Computed values

Calculations on BeAsP (space group No. 92) with HSE06 yield a calculated lowest direct bandgap of 2.07 eV, a ρ_calc of 3.56 g/cc and an energy relative to the most stable decomposition products of 27 meV atom⁻¹.
With r²SCAN, we obtain for C15 Laves phase BaPd2 (space group No. 227) a ρ_calc of 9.04 g/cc, an energy relative to the most stable decomposition products of -73 meV atom⁻¹, a cohesive energy per atom of 4.06 eV atom⁻¹ and an electronic density of states at the Fermi level N(EF) of 0.19 per eV per atom.
Calculations on IrAl4 (space group C2/m) with r²SCAN yield a shear elastic modulus of 54 GPa and a Young's modulus E of 141 GPa.
With the Bethe-Salpeter equation (on r²SCAN's bands), we obtain for CaGe(BF4)Cl3 (space group No. 148) (gap: G0W0) a BSE-calculated electron–hole binding energy of the lowest-lying spin-singlet exciton of 1.659 eV, an E(first bright exciton) − E(S1) of 0.000 meV, an energy of the first non-dark singlet exciton relative to the lowest singlet of 0.000 meV, a total oscillator strength of the first bright excitonic transition of 2.35 per nm³, an oscillator strength of the first bright exciton along its strongest polarization direction of 3.5 per nm³ and an exciton singlet–triplet splitting of 1058.3 meV.
With r²SCAN, we obtain for NdCrOSe2(301) (space group No. 12) an E_surf of 0.92 J/m^2.
Calculations on CoNiBe2(311) (space group No. 123) (without spin polarization) with r²SCAN yield an electron work function of 4.69 eV.
With r²SCAN, we obtain for ScTa3O6 (space group No. 148) a formation energy from the elements of -2.89 eV atom⁻¹.
Calculations on RbBiO3 (space group R-3) with r²SCAN yield a mean atomic volume of 18.4 A^3/atom.
Calculations on ordered BeTe0.75Se0.25 (space group No. 215) with r²SCAN yield a mean atomic volume of 21.2 A^3/atom.
With PBEsol, we obtain for Na4Pd2O (space group No. 15) a mean atomic volume of 15.9 A^3/atom.
With r²SCAN, we obtain for rutile-type ZrO2 (space group P42/mnm) a magnetic moment per atom of 0.00 μB per atom.
Calculations on Ba3WO6 (space group I41/a) with r²SCAN+U yield a calculated lowest direct bandgap of 3.41 eV.
With r²SCAN+rVV10, we obtain for TlNbI6(10-11) (space group No. 146) an E_surf of 0.17 J/m^2.
With HSE06, we obtain for BeSiO3 (space group No. 9) a calculated band-gap energy of 7.50 eV.
With r²SCAN+U+rVV10, we obtain for MnZr2Cl6 (space group P-3m1) (temperature: 300) a four-phonon contribution to the total scattering rate of heat-carrying phonons at 300 K (BTE, r2SCAN+U) of 6.0 % and a phonon mean free path at 50% cumulative lattice thermal conductivity at 300 K (BTE, r2SCAN+U) of 48.7 nm.
Calculations on Sn6ON7 (space group No. 160) with r²SCAN, from the optical spectrum yield a plasma frequency of the Drude term of 2.96 eV.
Calculations on ordered BeSe0.75S0.25 (space group No. 215) with HSE06 yield a formation energy from the elements of -0.99 eV atom⁻¹.
Calculations on Si12C13P (space group No. 82) with r²SCAN yield a difference in %R between polarizations (λ = 633 nm) of 0 points, a ⟨ε2^inter⟩ (λ = 800–2500 nm) of 0.3, a volume-normalized absorption cross-section of a small spherical particle in water, averaged over λ = 700–1350 nm of 19.5 μm² per μm³ and a volume-normalized absorption cross-section of a small spherical particle in water, averaged over λ = 400–700 nm of 2.1 μm² per μm³.
Calculations on Ti2V2AlC3(10-10) (space group No. 194) with r²SCAN yield an electron work function of 4.30 eV.
Calculations on KSi3As3 (space group No. 31) with r²SCAN yield an electronic part of the relative permittivity at the r²SCAN level of 7.65.
With r²SCAN+U, we obtain for MnSnGeO5 (space group No. 62) a max. atomic moment of 4.25 μB, a magnetization of 0.00 T and an energetic preference for ferromagnetism over the lowest-lying alternative ordering of -7.7 meV per magnetic atom.
With r²SCAN+rVV10, we obtain for SiAsS (space group P-1) a formation energy from the elements of -0.36 eV atom⁻¹.
With r²SCAN, we obtain for Sc7O2N5 (space group P-1) a formation energy from the elements of -2.55 eV atom⁻¹.
Calculations on MgZnSi2P4 (space group I-4) with r²SCAN+rVV10 yield a ρ_calc of 2.83 g/cc, an energy relative to the most stable decomposition products of 17 meV atom⁻¹ and a cohesive energy per atom of 3.85 eV atom⁻¹.